Calculated properties

With DFT (r2SCAN), we obtain for rhombohedral Ag2MgBa (R-3m, #166) an average volume per atom of 28.6 Å3/atom.
With DFT (LDA), we obtain for hexagonal Gd2Cu2GeSn (P-6m2, #187) a DOS within ~0.2 eV of EF of 0.325 states/eV per atom, a spin polarization P close to the Fermi level of 19.70 % and a highest spin moment of any atom of 6.929 Bohr magnetons.
With DFT-PBEsol, we obtain for tetragonal ZnAg2Au (I4/mmm, #139) a formation enthalpy of -0.10 eV atom⁻¹.
Experiment gives SiO2 (amorphous, fused quartz) a thermal conductivity of 1.38 W/(m K) (300 K). Experiment gives SiO2 (quartz, P3121) a thermal conductivity of 10 W/(m K) (single crystal, along c, 300 K). Experiment gives SiO2 (α-quartz, P3121) a thermal conductivity of 6.8 W/(m K) (single crystal, in the basal plane, 273 K). Calculations on tetragonal SiO2 (silica) (I4/m, #87) with DFT (r2SCAN) yield a minimum optical phonon frequency ω_min at the Γ point (imaginary modes negative) of 241.8 cm^-1, an average lattice thermal conductivity at 300 K of 53.39 W m-1 K-1, a κL perpendicular to c at 300 K of 37.22 W m-1 K-1, a κL along the c axis at 300 K of 85.72 W m-1 K-1 and a Tr(κL)/3 at 300 K with zero isotopic mass variance of 53.92 W m-1 K-1.
With DFT (r2SCAN), we obtain for GaAl4N5 (I4/m) (+1.5% uniaxial strain along [001], other dimensions held) a mean nearest-neighbour distance of 2.014 Å, a shortest bond length from N to its first coordination sphere of 2.004 Å and a longest N–X distance (X = first-shell neighbor) of 2.081 Å.
With PET-OMat-S (machine-learned potential), we obtain for tetragonal In3AgAs2Te2 (P-4m2, #115) an elastic constant C44 of 24.29 GPa, a Hill-averaged Poisson ratio of 0.308, a longitudinal wave speed cL in a polycrystal of 3.451 km s⁻¹, a polycrystalline transverse sound velocity of 1.818 km s⁻¹ and a Debye temperature from elastic wave velocities of 190.2 K.
With DFT-PBEsol, we obtain for orthorhombic ZnNiPt2 (Cmmm, #65) a minimum optical phonon frequency ω_min at the Γ point (imaginary modes negative) of 41.92 cm^-1, an EPC constant λ of 0.262 and a mean free path of electrons at 300 K of 8.020 nm.
With HSE12, we obtain for tetragonal Sn2Au (I4/mcm, #140) (remark: without LO-TO splitting) a highest-frequency Γ mode without LO–TO splitting of 130 cm^-1.
Calculations on monoclinic AlInSc4N6 (C2/m, #12) with r2SCAN+D3(BJ)+SOC yield a formation enthalpy of -1.69 eV atom⁻¹.
Calculations on triclinic Al4Se5S (P1, #1) with r2SCAN+rVV10 yield an orientationally averaged effective hole mass (harmonic average) of 1.149 m_e and a mixing enthalpy with respect to Cc Al2Se3 and Cc Al2S3 of 5.252 meV per atom.
Calculations on tetragonal Al4C2SSe (I-4, #82) (+5.4% [100]/[001] shear strain) with TM yield a strain energy of 13.39 meV per atom and a τ of 5.085 GPa.
With HISS, we obtain for trigonal Mo2Ge (P-31m, #162) a DOS within ~0.4 eV of EF of 0.365 states/eV per atom.
Calculations on orthorhombic Ga2IrSc (Cmcm, #63) (at 6 GPa) with r2SCAN+SOC yield an average volume per atom of 16.0 Å3/atom.
Calculations on NaTlS2 (P-6m2) with hybrid DFT (HSE06) yield an average volume per atom of 27.8 Å3/atom.
With PET-MAD-S 1.6+D3(BJ) (machine-learned potential), we obtain for monoclinic GaIn3N2As2 (Cm, #8) (ε_biax = -1% in the (010) plane) (remark: without LO-TO splitting) a highest-frequency Γ mode without LO–TO splitting of 554 cm^-1.
With DFT (r2SCAN), we obtain for Pt3Cd (Pm-3m) (on the lattice of Pt3In) a minimum optical phonon frequency ω_min at the Γ point (imaginary modes negative) of 109.0 cm^-1, an EPC constant λ of 0.488 and a mean free path of electrons at 300 K of 6.379 nm.
Calculations on trigonal Nb2ZrSi2C5 (P3m1, #156) with DFT (r2SCAN) yield a formation enthalpy of -0.10 eV atom⁻¹.
Calculations on tetragonal Mg4CsPAs2 (P4/mmm, #123) with GW (G₀W₀@HSE06) yield a calculated minimum direct band gap of 2.255 eV.
Calculations on tetragonal NiPd5 (P4/mmm, #123) with hybrid DFT (HSE06) (remark: doubtful) yield an average volume per atom of 14.5 Å3/atom.
Calculations on trigonal Al3InSc2N6 (P3m1, #156) with PET-MAD-S 1.6 (machine-learned potential) yield a formation enthalpy of -1.38 eV atom⁻¹.
Calculations on chalcopyrite zinc tin antimonide with GAM yield an average volume per atom of 34.6 Å3/atom.
Calculations on rhombohedral Li2NaSb (R3m, #160) with DFT (LDA) yield a calculated bandgap of 0.53 eV.
With HISS, we obtain for KNaSbH (P3m1) a Debye temperature from elastic wave velocities of 171.2 K.
Calculations on hexagonal Ag2SbTe (P-6m2, #187) with MACE-MPA-0 (machine-learned potential) yield a minimum optical phonon frequency ω_min at the Γ point (imaginary modes negative) of 55.42 cm^-1.